Calculated properties

With HSE, we obtain for Rb2LiAlF6 [P63mc] a computed band gap of 9.94 eV.

With an optimally tuned hybrid (PBE-based, with a spin-orbit correction), we obtain for InLiK2F6 [No. 225] a computed excess of the least direct gap over the band gap, by the optimally tuned hybrid of 0.00 eV.

With HSE, we obtain for LaAuO2(SeO4) [P-1] a computed least direct gap of 3.56 eV.

Calculations on PtNaRbAs2 [No. 67] with r²SCAN yield a computed band gap of 1.29 eV.

With r²SCAN, we obtain for ferruccite (sodium tetrafluoroborate) [No. 63] a computed band gap of 8.82 eV.

With r²SCAN, we obtain for YMnNi [Imma] a volume of 17.0 Å³ per atom.

With GGA-PBE, we obtain for perovskite neodymium chromite a bulk modulus of 175 GPa.

With r2SCAN+rVV10, we obtain for Y2SnCl2 [P-3m1] a computed band gap of 0.00 eV.

With r²SCAN, we obtain for PtLa2 [No. 62] a density of 9.04 g/cm³, a cohesive energy of 5.41 eV/atom and a states at Fermi level of 1.005 per eV per atom.

With r²SCAN, we obtain for KB2F7 [No. 205] a formation energy of -3.12 eV per atom.

With DD-r2SCANH, we obtain for TiO2(B) [C2/m] an excess of the least direct gap over the band gap by DD-r2SCANH of 0.20 eV.

With PBEsol+DMFT at 600 K, paramagnetic, we obtain for TiMnI2Cl2 [No. 164] (double counting: following, kelvin: 600) a paramagnet's largest lasting local moment along one axis by DMFT of 4.9 μB and a largest instantaneous local moment along one axis by DMFT of 4.91 μB.

With rev-vdW-DF2, we obtain for SnPtBr6 [No. 148] a formation energy of -0.44 eV per atom.

With r²SCAN, we obtain for Li4CaEuPb2 [P4/mmm] a largest atomic moment of 6.91 μB, a magnetisation of 0.00 T, a size of the spin polarisation at Fermi level of 0.0 % and a lead of parallel spins over the best other order of -5 meV per magnetic atom.

Calculations on Cu5Co3Mn2S8 [I-42m] with r²SCAN yield a computed band gap of 0.00 eV.

With GGA-PBE, we obtain for Li2HfO3 [C2/m] a magnetic moment of 0.00 μB per atom.

Calculations on NiCs2As4 [No. 66] with r²SCAN yield a volume of 32.4 Å³ per atom.

Calculations on LiBCO4 [No. 82] with r²SCAN yield a volume of 7.5 Å³ per atom.

With GGA-PBE, we obtain for Ti5Ge2C3 [No. 166] a magnetic moment of 0.00 μB per atom.

Calculations on rocksalt strontium polonide with GGA-PBE yield a formation energy of -1.49 eV per atom.

With r²SCAN, we obtain for Re8Mo3K5O31 [No. 38] a volume of 12.3 Å³ per atom.

With r²SCAN, we obtain for Nb2Sc3Li3C4 [No. 166] a magnetic moment of 0.06 μB per atom.

With r²SCAN, we obtain for Ba2CrF6 [P4/mbm] a volume of 19.9 Å³ per atom.

Calculations on Fe2Ra3O7 [No. 68] with r2SCAN+U yield a formation energy of -2.20 eV per atom.